Computed values

When Co2Si-type Sr₂Ge is calculated with r²SCAN, the bulk modulus is 30 GPa.